First-principles data

amorphous 2:1:3 indium-gallium-zinc oxide, O atom (bonded to 1 Ga and 2 Zn at 1.82 to 1.92 Å), defect-free, melt-quenched sample 7 by DFT-r2SCAN (remark: such values missed their lab check; a learned potential made the glass) → quadrupole coupling C_Q of ¹⁷O -3.15 MHz, field-gradient asymmetry η 0.76